Al8NP7 in P-4m2 by r2SCAN+D4 -> average electron effective mass 0.30 mₑ